{"compound": "LiNb3O8", "space_group": "C2/c, monoclinic", "method": "HSE06", "ion-clamped dielectric constant": 4.83, "n": 2.20, "double refraction": 0.143, "sub-gap reflectivity R": 0.140, "electronic polarisability [Å³ per formula unit]": 18.5}
{"compound": "InGa2Sb3", "space_group": "Cc", "system": "at 600 K", "method": "r2SCAN+rVV10", "ω at 50% κph accumulation [cm^-1]": 28, "ω at 90% κph accumulation [cm^-1]": 81}
{"compound": "Bi2MnSnO6", "space_group": "R3", "method": "r2SCAN+U", "remark": "without LO-TO splitting", "highest phonon wavenumber at q = 0 (without LO–TO splitting) [cm^-1]": 619}
{"compound": "Bi2O2(SO4)", "space_group": "C2/c, monoclinic", "method": "r2SCAN", "remark": "without LO-TO splitting", "highest phonon wavenumber at q = 0 (without LO–TO splitting) [cm^-1]": 1122}
{"compound": "RhSiTe3", "space_group": "R-3", "system": "at 600 K", "method": "r2SCAN+rVV10", "size of cubic forces relative to harmonic forces in per cent for classical thermal motion": 22, "percentage contribution of four-phonon processes to the scattering of heat-carrying phonons": 7, "coherence contribution to lattice thermal conductivity in percent": 1}
{"compound": "CuSO4", "space_group": "P21/m, monoclinic", "method": "r2SCAN+rVV10", "vibrational Helmholtz energy A_vib at 50 K [meV per atom]": 88, "vibrational Helmholtz energy A_vib at 100 K [meV per atom]": 86, "vibrational Helmholtz energy A_vib at 200 K [meV per atom]": 76, "vibrational Helmholtz energy A_vib at 298 K [meV per atom]": 60, "vibrational Helmholtz energy A_vib at 600 K [meV per atom]": -22, "vibrational Helmholtz energy A_vib at 1000 K [meV per atom]": -183}
{"compound": "BaAlF6", "space_group": "R-3m", "method": "r2SCAN", "vibrational Helmholtz energy A_vib at 50 K [meV per atom]": 46, "vibrational Helmholtz energy A_vib at 100 K [meV per atom]": 43, "vibrational Helmholtz energy A_vib at 200 K [meV per atom]": 28, "vibrational Helmholtz energy A_vib at 298 K [meV per atom]": 4, "vibrational Helmholtz energy A_vib at 600 K [meV per atom]": -111, "vibrational Helmholtz energy A_vib at 1000 K [meV per atom]": -320}
{"compound": "FeCl3", "space_group": "P312, trigonal", "system": "at 300 K", "method": "r2SCAN+U+rVV10", "median heat-carrier speed in the most thermally conductive direction [km/s]": 1.9, "κ-weighted median phonon lifetime for transport along the most conductive direction [ps]": 8.1}
{"compound": "TmBi2O4Cl", "space_group": "P4/mmm, tetragonal", "system": "at 300 K", "method": "r2SCAN", "phonon thermal conductivity [W m-1 K-1]": 6.3, "κ_lat without phonon-isotope scattering [W m-1 K-1]": 6.3, "κL at 100 nm grain size [W m-1 K-1]": 4.7, "lattice thermal diffusivity (D_lat) [mm²/s]": 2.9, "volumetric heat capacity at constant volume [MJ/(m³ K)]": 2.15, "specific-heat-weighted anharmonic phonon linewidth in percent of frequency": 2.8}
{"compound": "Ti8ON7", "space_group": "Fm-3m", "method": "r2SCAN", "SC transition temperature (mu star = 0.10) [K]": 12, "SC transition temperature (mu star = 0.16) [K]": 5.6}
{"compound": "K2Zn4Mn2Si4O15", "space_group": "Imm2, orthorhombic", "method": "r2SCAN+U and HSE06", "elastic constant C44 [GPa]": 20.5, "elastic constant C55 [GPa]": 47.3, "elastic constant C66 [GPa]": 32.1}
{"compound": "NiAs-type CrTe", "space_group": "P63/mmc, hexagonal", "method": "r2SCAN", "298 K rms displacement ⟨u_c²⟩^(1/2) of chromium atoms [Å]": 0.105, "rms displacement of Cr perpendicular to c at 298 K [Å]": 0.118, "298 K rms displacement ⟨u_c²⟩^(1/2) of tellurium atoms [Å]": 0.108, "rms displacement of Te perpendicular to c at 298 K [Å]": 0.103}
{"compound": "CoCrSe2", "space_group": "Pmm2, orthorhombic", "method": "r2SCAN+rVV10", "vibrational Helmholtz energy A_vib at 50 K [meV per atom]": 32, "vibrational Helmholtz energy A_vib at 100 K [meV per atom]": 28, "vibrational Helmholtz energy A_vib at 200 K [meV per atom]": 9, "vibrational Helmholtz energy A_vib at 298 K [meV per atom]": -20, "vibrational Helmholtz energy A_vib at 600 K [meV per atom]": -154, "vibrational Helmholtz energy A_vib at 1000 K [meV per atom]": -390}
{"compound": "PdGeO4", "space_group": "C2/m, monoclinic", "system": "positive charge carriers (holes)", "method": "r2SCAN with spin–orbit coupling", "S at carrier concentration 1e+18 cm⁻³ and T = 600 K [μV K⁻¹]": 773, "S at carrier concentration 1e+19 cm⁻³ and T = 600 K [μV K⁻¹]": 574, "S at carrier concentration 1e+20 cm⁻³ and T = 600 K [μV K⁻¹]": 377, "S at carrier concentration 1e+21 cm⁻³ and T = 600 K [μV K⁻¹]": 188}
{"compound": "orthorhombic TbCoO3", "method": "r2SCAN+U", "average Tb vibrational frequency ωav [cm^-1]": 143, "average Co vibrational frequency ωav [cm^-1]": 327, "average O vibrational frequency ωav [cm^-1]": 469}
{"compound": "ScGaAl2O6", "space_group": "C2/c, monoclinic", "system": "at 600 K", "method": "r2SCAN", "a-axis lattice thermal conductivity of a single 100 nm grain [W m-1 K-1]": 3.0, "κL along b in a single 100 nm grain [W m-1 K-1]": 3.0, "κL ∥ c (within one 100 nm grain) [W m-1 K-1]": 4.7}